Computed values

Within vdW-DF2, a neutral Hf_Ta center (site 3 of 3) in NbTa3Hf2C6 (Pm) (24 atoms per supercell, pure elements as reference) (remark: doubtful: it includes the strain energy of another functional's geometry) is found to have a formation energy E_f of -0.66 eV.

Within PBEsol, a (110) slab of AlCuCo (F-43m) (thickness t = 7.7 Å) is found to have a specific surface energy of 0.77 J m-2.

Within HSEsol, Bi3SbTe6 (Cm) is found to have a theoretical E_g of 0.39 eV.

A sheet of TaSe2 (P63/mmc) (4 layers) was studied in optB86b-vdW, where its cleavage energy E_cl equals 0.43 J m-2.

A (100) slab of Al2Ga3AsSb4 (Imm2) (thickness t = 4.3 Å) was studied in PBEsol, where its theoretical minimum direct band gap equals 0.773 eV.

Within PBEsol, a (010) slab of SnSi2Ge3 (Imm2) (film thickness: 6.1 Å, termination: H) is found to have an IP of 4.27 eV.

PdNiCo4Fe6 (I4/mmm) was studied in PBE, where its E_f equals -0.01 eV atom⁻¹.

Within PBEsol, a film with its surfaces parallel to the (001) planes of AgCl (silver(I) chloride) (thickness ≈ 11 Å, Au substituted for the outermost Ag) is found to have a DOS within ~0.2 eV of E_F of 0.139 states/eV per atom.

Within WC, a neutral H_i center in SnGaCu6 (P-6m2) (24 atoms per supercell, pure elements as reference) (remark: doubtful: it includes the strain energy of another functional's geometry) is found to have a formation energy E_f of 0.45 eV.

Within revPBE+D3(BJ), a freestanding sheet of BiSb3Se2Te4 (Cm) (1-layer-thick film) (remark: doubtful: it includes the strain energy of another functional's geometry) is found to have an E_f of -0.09 eV atom⁻¹.

Within PBE0@PBE, a sheet of Ge5SiAsP5 (remark: doubtful) is found to have an IP of 6.36 eV.

A (101) slab of ThCr2Si2-type Ni2LaAs2 (thickness t = 11.4 Å) was studied in PET-OMat-S (machine-learned potential), where its specific surface energy equals 0.84 J m-2.

Ge3N4 (germanium(IV) nitride) (I-43d) was studied in MACE-MPA-0 (machine-learned potential), where its K_0 equals 180 GPa. Experiment gives Ge3N4 (γ, Fd-3m) a bulk modulus of 296 GPa.

A (110) slab of SrBaSi4 (C222_1) (thickness t = 13.3 Å) was studied in r2SCAN, where its IP equals 3.39 eV.

Within PET-MAD-S 1.6 (machine-learned potential), AuAlGa4In2Sb8 (Cm) is found to have an average volume per atom of 30.5 Å^3/atom.

Within PBEsol, a freestanding sheet of GeSb2Te4 (GST124) is found to have a theoretical largest energy gap near the Fermi level of 0.382 eV and a theoretical HOMO-LUMO energy gap ΔE_HL of 0.382 eV.

Within AM05, C54 TiSi2 (Fddd) is found to have a DOS within ~0.2 eV of E_F of 0.371 states/eV per atom.

Within PBE, K2AgSbCl6 (Fm-3m) is found to have a density ρ of 2.830 g cm⁻³, a mean nearest-neighbour (NN) spacing of 2.883 angstrom, an a of 10.69 angstrom and an average distance from K to its 12 nearest neighbors of 3.780 angstrom.

A Cl_Se center in a sheet of WNbS3Se (16.7% Cl substitution) was studied in PBEsol (remark: doubtful), where its workfunction equals 5.80 eV.

A Bi_Se center in SnSSe (P-3m1) (substituted fraction x = 1/8) was studied in PBE+D3(BJ) (remark: doubtful), where its substitutional energy equals 1.24 eV.

Within PBE, TiMo3N2 (Imm2) is found to have a DOS within ~0.4 eV of E_F of 0.473 states/eV per atom.

Within r2SCAN+D3(BJ), a neutral V_S center (site 5 of 7) in W4SeS7 (Cm) (supercell of 24 atoms) is found to have a mean outward NN displacement Δr around the defect of -0.046 angstrom and a largest host-atom relaxation distance of 0.056 angstrom.

Within PBEsol, HfTiO4 (Pc) (remark: doubtful: the pseudopotential, basis or grid may have caused an error) is found to have an average volume per atom of 10.8 Å^3/atom.

An O_N center (next to 1 Al and 4 Sc) in Al2ScN3 (P-3m1) (substituted fraction x = 1/18) was studied in BLYP (remark: doubtful: it includes the strain energy of another functional's geometry), where its substitutional energy equals -1.94 eV.

A W_Nb center (6-fold site) in AlNbTi2C2 (P3m1) (substituted fraction x = 1/8) was studied in PBE, where its DOS within ~0.4 eV of E_F equals 0.330 states/eV per atom.

Within PBEsol, a C_N center (next to 4 Ge) in Ge5SiN8 (F-43m) (3.12% C substitution) is found to have a theoretical largest energy gap near the Fermi level of 1.366 eV and a theoretical HOMO-LUMO energy gap ΔE_HL of 0.000 eV.

A (110) slab of cubic boron arsenide (F-43m) (thickness t = 15.3 Å) was studied in PBE+D3 (remark: doubtful: it includes the strain energy of another functional's geometry), where its specific surface energy equals 1.74 J m-2.

Within r2SCAN+rVV10, a sheet of HfZrSSe2Te is found to have an IP of 5.35 eV.

AlIn4Sb5 (Cm) was studied in r2SCAN, where its directional harmonic mean hole mass ⟨1/m_h*⟩⁻¹ equals 0.066 m_0.

Within PBEsol, a (110) slab of Ni2GeSi (Pmm2) (thickness t = 4.5 Å) is found to have a workfunction of 4.86 eV.

Within RPBE, W7NbC8 (Fm-3m) (remark: doubtful: the cell and its end members may not have kept one structure) is found to have a formation energy referenced to the Fm-3m phases of NbC and WC of -6.700 meV atom⁻¹.

CuAu-ordered Ga2AsP (P-4m2) was studied in PET-MAD-S 1.6 (machine-learned potential), where its Hill shear modulus equals 44.55 GPa, its VRH-averaged elastic modulus E equals 110.1 GPa, its formation energy referenced to the F-43m phases of GaP and GaAs equals 10.02 meV atom⁻¹, its Poisson's ratio (Voigt–Reuss–Hill average) equals 0.235, its longitudinal wave velocity of the polycrystalline aggregate equals 5.213 km s⁻¹ and its transverse acoustic velocity v_T in polycrystalline form equals 3.067 km s⁻¹.